monoclinic In8AlGaP4Sb6 (C2, monoclinic)
functional: DFT-HSE06
remark: doubtful: it includes the strain energy of another functional's geometry
E_mix (ref. In4AlP2Sb3 and In4GaP2Sb3, both Imm2): 0.256 meV atom⁻¹